{"compound": "LuYAl2O6", "space_group": "R32", "system": "+2% biaxial strain in the (0001) plane, other dimensions held", "method": "PBE", "computed Eg (direct) [eV]": 4.827}
{"compound": "K3Na3Cu6As4", "space_group": "Cm", "system": "-1.5% biaxial strain in the (001) plane", "method": "PBEsol", "computed Eg (direct) [eV]": 0.709}